Calculated properties

At the r2SCAN level, an O atom (bonded to 1 In, 1 Ga and 1 Zn; 3.84 Å from the defect) at interstitial H (charge -1; as H on metal; nearest metals Ga at 1.7 Å, In at 2.2 Å, Ga at 2.8 Å, Zn at 2.9 Å and In at 3.0 Å) in amorphous multicomponent oxide with In, Ga and Zn cations in a mole ratio of 2:3:1 (remark: such values missed their lab check; a learned potential made the glass; usually not the lowest form at this charge; includes a lasting rearrangement of the glass) shows a quadrupole coupling C_Q of ¹⁷O of 4.46 MHz and a field-gradient asymmetry η of 0.17.
At the LAK on r2SCAN geometries level, an O atom (bonded to 3 In at 2.06 to 2.13 Å) in amorphous multicomponent oxide with In, Ga and Zn cations in a mole ratio of 3:2:1 (quenched structure 8, no defects) (remark: such values missed their lab check; a learned potential made the glass) shows a quadrupole coupling C_Q of ¹⁷O of 4.19 MHz.
At the r2SCAN with semicore states level, an O atom (bonded to 1 Ga and 3 Zn at 1.87 to 2.06 Å) in amorphous In-Ga-Zn oxide (In:Ga:Zn = 1:3:6) (defect-free, quenched sample 5) (remark: such values missed their lab check; a learned potential made the glass; the sign means little, as η is near 1) shows a quadrupole coupling C_Q of ¹⁷O of 1.84 MHz.
At the HSE06 on r2SCAN geometries level, an O atom (bonded to 1 In and 3 Zn; 3.90 Å from the defect) at an O vacancy (charge +2; the missing O was bonded to 2 In and 1 Zn; nearest metals In at 2.4 Å, Zn at 2.6 Å, In at 2.8 Å, In at 3.0 Å and In at 3.1 Å) in amorphous In-Zn oxide (In:Zn = 2:1) (remark: such values missed their lab check; a learned potential made the glass) shows a quadrupole coupling C_Q of ¹⁷O of -3.24 MHz.
At the HSE06 on r2SCAN geometries level, an O atom (bonded to 3 In; to 4 In without the defect; 3.01 Å from the defect) at an O vacancy (charge +2; the missing O was bonded to 2 In and 2 Zn; nearest metals Zn at 2.4 Å, In at 2.6 Å, Zn at 2.6 Å, In at 2.7 Å and In at 3.3 Å) in amorphous multicomponent oxide with In, Ga and Zn cations in a mole ratio of 5:1:3 (remark: such values missed their lab check; a learned potential made the glass; includes a lasting rearrangement of the glass) shows a quadrupole coupling C_Q of ¹⁷O of 5.10 MHz.
At the r2SCAN with semicore states level, an O atom (bonded to 3 Ga at 1.83 to 1.89 Å) (the highest in coupling of 3 such) in amorphous Ga2O3 (defect-free, quenched sample 6) (remark: such values missed their lab check; a learned potential made the glass) shows a quadrupole coupling C_Q of ¹⁷O of 6.78 MHz.
According to r2SCAN, an O atom (bonded to 4 Zn; 3.99 Å from the defect) at interstitial H (charge +1; as a hydroxyl; nearest metals Zn at 2.5 Å, Zn at 2.5 Å, Ga at 2.7 Å, Zn at 2.9 Å and Zn at 3.3 Å) in amorphous Ga-Zn oxide (Ga:Zn = 1:5) (remark: such values missed their lab check; a learned potential made the glass; the sign means little, as η is near 1) has a quadrupole coupling C_Q of ¹⁷O of 1.32 MHz and a field-gradient asymmetry η of 0.97.
According to r2SCAN, an O atom (bonded to 1 In and 3 Zn; 3.28 Å from the defect) at an O vacancy (charge +2; the missing O was bonded to 1 In and 3 Zn; nearest metals Zn at 2.2 Å, Zn at 2.2 Å, In at 2.6 Å, Zn at 2.6 Å and Zn at 3.5 Å) in In-Zn-O in the amorphous phase (In:Zn at. ratio 1:3) (remark: such values missed their lab check; a learned potential made the glass) has a quadrupole coupling C_Q of ¹⁷O of 2.61 MHz and a field-gradient asymmetry η of 0.64.
At the LAK on r2SCAN geometries level, an O atom (bonded to 3 Ga; 3.00 Å from the defect) at an O vacancy holding one H (charge -1; as H on metal; the missing O was bonded to 2 Ga and 1 Zn; nearest metals Ga at 1.8 Å, Ga at 1.8 Å, Zn at 2.4 Å, Zn at 3.0 Å and Zn at 3.3 Å) in Ga-Zn-O in the amorphous phase (Ga:Zn at. ratio 1:1) (remark: such values missed their lab check; a learned potential made the glass; metals trap two of the electrons) shows a quadrupole coupling C_Q of ¹⁷O of 5.15 MHz.
According to LAK on r2SCAN geometries, an O atom (bonded to 3 Ga; 3.79 Å from the defect) at interstitial H (charge +1; as a hydroxyl; nearest metals Ga at 2.3 Å, Ga at 2.4 Å, Ga at 2.6 Å, Zn at 2.6 Å and Zn at 3.0 Å) in Ga-Zn-O in the amorphous phase (Ga:Zn at. ratio 2:1) (remark: such values missed their lab check; a learned potential made the glass) has a quadrupole coupling C_Q of ¹⁷O of 5.42 MHz.
According to LAK on r2SCAN geometries, an O atom (bonded to 4 In at 2.13 to 2.19 Å) in non-crystalline In2O3 (quenched structure 7, no defects) (remark: such values missed their lab check; a learned potential made the glass) has a quadrupole coupling C_Q of ¹⁷O of -2.40 MHz.
According to r2SCAN with semicore states, an O atom (bonded to 3 In and 1 Ga at 2.05 to 2.23 Å) in amorphous multicomponent oxide with In, Ga and Zn cations in a mole ratio of 2:1:1 (quenched structure 8, no defects) (remark: such values missed their lab check; a learned potential made the glass) has a quadrupole coupling C_Q of ¹⁷O of 3.06 MHz.
At the r2SCAN level, an O atom (bonded to 1 In, 1 Ga and 1 Zn; 3.23 Å from the defect) at an O vacancy (charge +2; the missing O was bonded to 2 In and 1 Ga; nearest metals Ga at 2.0 Å, In at 2.2 Å, In at 2.5 Å, Ga at 3.3 Å and Zn at 3.6 Å) in amorphous In-Ga-Zn oxide (In:Ga:Zn = 2:1:2) (remark: such values missed their lab check; a learned potential made the glass; includes a lasting rearrangement of the glass) shows a quadrupole coupling C_Q of ¹⁷O of 4.68 MHz and a field-gradient asymmetry η of 0.86.
At the LAK on r2SCAN geometries level, an O atom (bonded to 3 In; 3.81 Å from the defect) at two interstitial H from a split H2 (charge 0; as one H on metal and a hydroxyl; the metals nearest to either H are In at 1.8 Å, Ga at 2.6 Å, In at 2.7 Å, In at 2.7 Å and In at 2.8 Å) in In-Ga-O in the amorphous phase (In:Ga at. ratio 2:1) (remark: such values missed their lab check; a learned potential made the glass) shows a quadrupole coupling C_Q of ¹⁷O of 4.90 MHz.
According to HSE06 on r2SCAN geometries, an O atom (bonded to 3 In and 1 Ga; 3.79 Å from the defect) at two interstitial H from a split H2 (charge 0; as one H on metal and a hydroxyl; the metals nearest to either H are Zn at 1.6 Å, Zn at 1.9 Å, Ga at 2.3 Å, Zn at 2.5 Å and In at 2.7 Å) in amorphous multicomponent oxide with In, Ga and Zn cations in a mole ratio of 3:1:2 (remark: such values missed their lab check; a learned potential made the glass; includes a lasting rearrangement of the glass; the sign means little, as η is near 1) has a quadrupole coupling C_Q of ¹⁷O of -3.16 MHz.
According to LAK on r2SCAN geometries, an O atom (bonded to 2 In and 2 Ga at 1.95 to 2.25 Å) in In-Ga-O in the amorphous phase (In:Ga at. ratio 1:5) (quenched structure 4, no defects) (remark: such values missed their lab check; a learned potential made the glass) has a quadrupole coupling C_Q of ¹⁷O of 2.42 MHz.
At the r2SCAN level, an O atom (neighbours Ga at 1.87 Å (which has 4 O), Zn at 2.13 Å (5 O), Ga at 2.19 Å (5 O), In at 2.26 Å (6 O); 2.6 Å from the defect) at an O vacancy (charge +2; the missing O was bonded to 1 In and 2 Ga; nearest metals In at 2.2 Å, Ga at 2.4 Å, Ga at 2.8 Å, Ga at 2.9 Å and Zn at 3.0 Å) in amorphous multicomponent oxide with In, Ga and Zn cations in a mole ratio of 1:3:2 (remark: such values missed their lab check; a learned potential made the glass) shows a quadrupole coupling C_Q of ¹⁷O of -3.74 MHz and a field-gradient asymmetry η of 0.31.
At the HSE06 on r2SCAN geometries level, an O atom (bonded to 1 In and 3 Zn; 3.38 Å from the defect) at interstitial H (charge -1; as a hydroxyl; nearest metals Zn at 2.2 Å, Zn at 2.4 Å, Zn at 2.5 Å, Zn at 2.5 Å and Zn at 2.6 Å) in In-Zn-O in the amorphous phase (In:Zn at. ratio 1:2) (remark: such values missed their lab check; a learned potential made the glass; it may ionize in a larger cell; metals trap two of the electrons, and in HSE06 such forms are almost never as stable as charge +1; includes a lasting rearrangement of the glass) shows a quadrupole coupling C_Q of ¹⁷O of -2.79 MHz.
According to r2SCAN, an O atom (bonded to 4 In; 3.83 Å from the defect) at interstitial H (charge -1; as a hydroxyl; nearest metals Ga at 2.3 Å, In at 2.4 Å, Ga at 2.6 Å, In at 2.6 Å and In at 3.4 Å) in In-Ga-O in the amorphous phase (In:Ga at. ratio 3:1) (remark: such values missed their lab check; a learned potential made the glass; it may ionize in a larger cell; metals trap two of the electrons, and in HSE06 such forms are almost never as stable as charge +1) has a quadrupole coupling C_Q of ¹⁷O of 1.81 MHz and a field-gradient asymmetry η of 0.84.
According to LAK on r2SCAN geometries, an O atom (bonded to 1 In, 1 Ga and 1 Zn at 1.81 to 2.06 Å) in amorphous multicomponent oxide with In, Ga and Zn cations in a mole ratio of 1:1:4 (quenched structure 5, no defects) (remark: such values missed their lab check; a learned potential made the glass) has a quadrupole coupling C_Q of ¹⁷O of 4.64 MHz.
According to r2SCAN, an O atom (bonded to 2 Ga and 1 Zn; 2.84 Å from the defect) at interstitial H (charge -1; as a hydroxyl; nearest metals Ga at 2.5 Å, Ga at 2.7 Å, In at 2.7 Å, In at 2.7 Å and Zn at 2.8 Å) in amorphous In-Ga-Zn oxide (In:Ga:Zn = 1:4:1) (remark: such values missed their lab check; a learned potential made the glass; metals trap two of the electrons, and in HSE06 such forms are almost never as stable as charge +1; includes a lasting rearrangement of the glass) has a quadrupole coupling C_Q of ¹⁷O of 6.06 MHz and a field-gradient asymmetry η of 0.33.
According to LAK on r2SCAN geometries, an O atom (bonded to 1 In and 2 Ga; 2.58 Å from the defect) at an O vacancy with one H 2.3 Å away (charge -1; as H on metal; the missing O was bonded to 1 In and 3 Ga; the metals nearest to the vacant site are Ga at 1.6 Å, Ga at 1.7 Å, Ga at 2.3 Å, In at 2.7 Å and Ga at 3.3 Å) in In-Ga-O in the amorphous phase (In:Ga at. ratio 1:2) (remark: such values missed their lab check; a learned potential made the glass; metals trap two of the electrons, and in HSE06 such forms are almost never as stable as charge +1) has a quadrupole coupling C_Q of ¹⁷O of 4.46 MHz.
According to HSE06 on r2SCAN geometries, an O atom (bonded to 1 In, 1 Ga and 1 Zn; 3.83 Å from the defect) at an O vacancy (charge +2; the missing O was bonded to 2 In and 2 Zn; nearest metals Zn at 2.1 Å, In at 2.2 Å, In at 2.6 Å, Zn at 2.8 Å and Zn at 3.1 Å) in amorphous multicomponent oxide with In, Ga and Zn cations in a mole ratio of 5:1:6 (remark: such values missed their lab check; a learned potential made the glass) has a quadrupole coupling C_Q of ¹⁷O of 5.25 MHz.
At the LAK on r2SCAN geometries level, an O atom (bonded to 2 Ga and 1 Zn; to 3 Ga without the defect; 2.69 Å from the defect) at interstitial H (charge -1; as H on metal; nearest metals Ga at 1.6 Å, Ga at 2.7 Å, Ga at 3.2 Å, Ga at 3.2 Å and Zn at 3.4 Å) in Ga-Zn-O in the amorphous phase (Ga:Zn at. ratio 5:1) (remark: such values missed their lab check; a learned potential made the glass; usually not the lowest form at this charge; includes a lasting rearrangement of the glass) shows a quadrupole coupling C_Q of ¹⁷O of 4.04 MHz.